Calculated properties

Nb₂CuCS₂(112̄0) surface [P3m1], 5.0 Å film by HSE06 → E_vac − EF 4.83 eV